DFT results

With r2SCAN+U, we obtain for monoclinic MnTi2O5 [C2/c] a formation energy of -3.0 eV/atom.